sapphire (aluminium oxide), Re-on-Al substitution, charge +1, spin 3/2, about C3 symmetry, nucleus: Al with 6 O at 1.85 to 1.97 Å, 3.3 Å from the atom with the most spin, mean of 3 alike by DD-PBE0 on HSE06 geometries (remark: the isotropic part lacks core polarization) => isotropic hyperfine parameter a for ²⁷Al 5.23 MHz, ²⁷Al anisotropic hyperfine constant b (A∥ = a + 2b) 0.77 MHz
aluminium nitride, Ir-on-Al substitution, charge -1, spin 3/2, about C3v symmetry, nucleus: Al with 4 N at 1.84 to 1.91 Å, 3.01 Å from the atom with the most spin, mean of 3 alike by DD-PBE0 on HSE06 geometries (remark: the isotropic part lacks core polarization) => isotropic hyperfine parameter a for ²⁷Al 3.89 MHz, ²⁷Al anisotropic hyperfine constant b (A∥ = a + 2b) 0.56 MHz